Computed values

Q: What does r2SCAN with HSE06 band edges give for a Zn monovacancy in As4BeSn2Zn [I-4, tetragonal] (under the most favorable growth conditions for the defect) (remark: further charges may be stable)?
A: The formation energy with Fermi level in mid gap is 1.36 eV.